F [Cmce, no. 64], at 3 GPa by LDA (remark: without LO-TO splitting) → top zone-centre optical mode 948 cm^-1
K2LiAlH6 [Fm-3m], at 1.5 GPa by r²SCAN → cell length a 7.666 angstrom, crystallographic density Dx 1.742 g/cc, mean nearest-neighbour (NN) spacing 1.985 angstrom, minimum distance from K to its nearest neighbors 2.715 angstrom, longest K–X distance (X = first-shell neighbor) 2.715 angstrom, ΔV/V -4.180 %; vs lab value: K2LiAlH6 (R-3m) at ambient pressure: density 1.571 g/cm³
Sn2Ge2S3Se [Cm], +1% biaxial strain in the (001) plane by PBEsol → cell length a 13.43 angstrom, lattice parameter b 3.989 angstrom, lattice parameter c 6.873 angstrom, crystallographic density Dx 5.104 g/cc, mean nearest-neighbour (NN) spacing 2.620 angstrom, minimum distance from Ge to its nearest neighbors 2.473 angstrom
LaGe [Pnma, no. 62], in the ZrGe lattice by HSE06 → calculated band-gap energy 0.00 eV